Computed values

At the DFT (PBEsol) level, C15 YRh<sub>2</sub> shows a N(E) within ~0.4 eV of E<sub>F</sub> of 0.704 states/eV per atom.
At the DFT (PBEsol) level, a 2D slab of TaS<sub>2</sub> (with +1% equibiaxial strain applied in the sheet plane) (remark: doubtful) shows a N(E) within ~0.4 eV of E<sub>F</sub> of 0.618 states/eV per atom.
According to AM05, Sb substituting for Te in Sn2S3Te (P3m1) (1 in 4) has a N(E) within ~0.4 eV of E<sub>F</sub> of 0.261 states/eV per atom.
According to r2SCAN+SOC, PtPd2 (P-3m1) (remark: doubtful) has a N(E) within ~0.4 eV of E<sub>F</sub> of 1.432 states/eV per atom.
At the revTPSS level, a neutral Mo antisite on the Ti site in tetragonal ordered TiW<sub>0.5</sub>Mo<sub>0.5</sub>Al<sub>6</sub> (No. 139) (supercell of 32 atoms) shows a N(E) within ~0.4 eV of E<sub>F</sub> of 0.327 states/eV per atom.
At the DFT (PBEsol) level, a substitutional Ag impurity at the Sn site in tetragonal Cd<sub>2</sub>SnS<sub>2</sub>Se (No. 107) (on 1 of 5 sublattice sites) shows a N(E) within ~0.4 eV of E<sub>F</sub> of 0.176 states/eV per atom.
At the r2SCAN meta-GGA level, Ag substituting for Ni (next to 4 Fe, 4 Mn and 4 Ni) in Mn2Fe3Ni7 (Fmmm) (4.76% Ag) shows a N(E) within ~0.4 eV of E<sub>F</sub> of 0.609 states/eV per atom, a near-E<sub>F</sub> spin polarization of -54.56 %, a net magnetic moment of the simulation cell (spin only) of 64.64 μ_B and a largest local magnetic moment (spin contribution) of 3.604 μ_B.
According to DFT (PBE), hexagonal Nb<sub>3</sub>Te<sub>4</sub> (No. 176) has a N(E) within ~0.4 eV of E<sub>F</sub> of 0.434 states/eV per atom.
According to WC, monoclinic BeGeAsP (No. 6) has a N(E) within ~0.4 eV of E<sub>F</sub> of 0.058 states/eV per atom.
At the revPBE level, a substitutional Sb impurity at the Si site (site 1 of 4) in monoclinic TiPt<sub>2</sub>PdSi<sub>4</sub> (No. 6) (12.5% Sb-doped) shows a N(E) within ~0.4 eV of E<sub>F</sub> of 0.533 states/eV per atom.
At the DFT-LDA level, a neutral Ti vacancy in Ti2SiGe (P2/m) (24-atom cell) shows a N(E) within ~0.4 eV of E<sub>F</sub> of 0.709 states/eV per atom.
According to r2SCAN meta-GGA, a neutral Ti vacancy in TiTa2NbC4 (R3m) (32-atom cell) has a N(E) within ~0.4 eV of E<sub>F</sub> of 0.283 states/eV per atom.
According to DFT-LDA, a 2D slab of PdTa<sub>2</sub>S<sub>3</sub>Se<sub>3</sub> has a N(E) within ~0.4 eV of E<sub>F</sub> of 0.156 states/eV per atom.
At the DFT (PBE) level, L12 ScPt<sub>3</sub> (No. 221) shows a N(E) within ~0.4 eV of E<sub>F</sub> of 0.602 states/eV per atom.
According to DFT-LDA, monoclinic WNbSi<sub>4</sub> (No. 12) has a N(E) within ~0.4 eV of E<sub>F</sub> of 0.269 states/eV per atom.
At the DFT (PBE) level, the neutral Si vacancy in a sheet of Pb<sub>3</sub>SiC<sub>2</sub> (supercell of 24 atoms) shows a N(E) within ~0.4 eV of E<sub>F</sub> of 0.361 states/eV per atom.